First-principles data

EuMgSi (#62) was studied in hybrid DFT (HSE06), where its computed gap of one spin equals 0.35 eV. Ag2PdAuCl8 (P-1) was studied in hybrid DFT (HSE06), where its computed gap of one spin equals 1.33 eV. Rb₃Ca₄F₁₂ (#204) was studied in hybrid DFT (HSE06), where its computed gap of one spin equals 9.03 eV. Sr₃YMn₂O₈ (#38) was studied in hybrid DFT (HSE06), where its computed gap of one spin equals 4.24 eV. Within hybrid DFT (HSE06), RbV₃F₉ (#191) is found to have a computed gap of one spin of 8.64 eV. La2PN4 (Pnma) was studied in hybrid DFT (HSE06), where its computed gap of one spin equals 3.65 eV. Within hybrid DFT (HSE06), NaGa₂I₈ (#12) is found to have a computed gap of one spin of 2.82 eV. RbNa₄Cu₃F₁₂ (#204) was studied in hybrid DFT (HSE06), where its computed gap of one spin equals 5.74 eV. Within hybrid DFT (HSE06), MgMn2Te4 (Fd-3m) is found to have a computed gap of one spin of 1.75 eV. Within hybrid DFT (HSE06), Ba₂PdScO₆ (#225) is found to have a computed gap of one spin of 3.34 eV. Within hybrid DFT (HSE06), BaCrPu2N4 (Cmcm) is found to have a computed gap of one spin of 2.60 eV. NiCoS₄ (#14) was studied in hybrid DFT (HSE06), where its computed gap of one spin equals 2.45 eV.